Computed values

[the study of doping limits (r²SCAN, against HSE06's band edges)] Al6MgSiAs8 [P-42m]: n-type dopability limit below the conduction-band minimum (CBM) = 0.66 eV, Fermi-level limit for hole doping, measured upward from the top of the valence band = 0.83 eV, lower of the n-type and p-type doping limits = 0.66 eV
[the study of doping limits (r²SCAN, against HSE06's band edges)] BaC2 (barium carbide) [R-3m]: n-type dopability limit below the conduction-band minimum (CBM) = -1.26 eV
[the study of doping limits (r²SCAN, against HSE06's band edges)] TaBa4N4 [P-1]: n-type dopability limit below the conduction-band minimum (CBM) = -0.16 eV
[the study of doping limits (r²SCAN+rVV10, against HSE06's band edges)] Bi2Ca4O [I4/mmm]: n-type dopability limit below the conduction-band minimum (CBM) = -0.44 eV, Fermi-level limit for hole doping, measured upward from the top of the valence band = -0.76 eV
[the study of doping limits (r²SCAN, against HSE06's band edges)] MgTlLiGeSe4 [I-4]: n-type dopability limit below the conduction-band minimum (CBM) = 1.58 eV
[the study of doping limits (r²SCAN, against HSE06's band edges)] NaTbS2 [R-3m]: n-type dopability limit below the conduction-band minimum (CBM) = -0.40 eV, Fermi-level limit for hole doping, measured upward from the top of the valence band = 0.65 eV
[the study of doping limits (r²SCAN+rVV10, against HSE06's band edges)] ordered GaGe0.5Si0.5Se [R3m]: n-type dopability limit below the conduction-band minimum (CBM) = -0.03 eV, Fermi-level limit for hole doping, measured upward from the top of the valence band = -0.75 eV
[the study of doping limits (r²SCAN+rVV10, against HSE06's band edges)] In4MgON4 [Pmc2_1]: n-type dopability limit below the conduction-band minimum (CBM) = -1.64 eV, Fermi-level limit for hole doping, measured upward from the top of the valence band = 0.35 eV
[the study of doping limits (r²SCAN, against HSE06's band edges)] ScY7O12 [C2/c]: n-type dopability limit below the conduction-band minimum (CBM) = 0.03 eV, Fermi-level limit for hole doping, measured upward from the top of the valence band = 0.79 eV
[the study of doping limits (r²SCAN, against HSE06's band edges)] Cu2LiPSe4 [I-4]: n-type dopability limit below the conduction-band minimum (CBM) = 0.75 eV
[the study of doping limits (r²SCAN+rVV10, against HSE06's band edges)] ordered GaSb0.75As0.25 [I-42m]: n-type dopability limit below the conduction-band minimum (CBM) = -0.24 eV, Fermi-level limit for hole doping, measured upward from the top of the valence band = -0.85 eV, lower of the n-type and p-type doping limits = -0.85 eV
[the study of doping limits (r²SCAN, against HSE06's band edges)] Cu3PSe4 (copper selenophosphate) [Pmn2_1]: n-type dopability limit below the conduction-band minimum (CBM) = 0.59 eV, Fermi-level limit for hole doping, measured upward from the top of the valence band = -1.05 eV, higher of the two doping limits, each measured into the gap from its band edge = 0.59 eV
[the study of doping limits (r²SCAN, against HSE06's band edges)] BiLaCaSrO6 [Pc]: n-type dopability limit below the conduction-band minimum (CBM) = 1.40 eV, Fermi-level limit for hole doping, measured upward from the top of the valence band = 1.87 eV
[the study of doping limits (r²SCAN, against HSE06's band edges)] Cu3AsS4 [Pmn21]: n-type dopability limit below the conduction-band minimum (CBM) = 0.36 eV, Fermi-level limit for hole doping, measured upward from the top of the valence band = -1.12 eV
[the study of doping limits (r²SCAN+rVV10, against HSE06's band edges)] In2SeS2 [R-3m]: n-type dopability limit below the conduction-band minimum (CBM) = -0.95 eV
[the study of doping limits (r²SCAN+rVV10, against HSE06's band edges)] CdHg2TeSe2 [Cmc2_1]: n-type dopability limit below the conduction-band minimum (CBM) = -0.60 eV, Fermi-level limit for hole doping, measured upward from the top of the valence band = -0.05 eV, lower of the n-type and p-type doping limits = -0.60 eV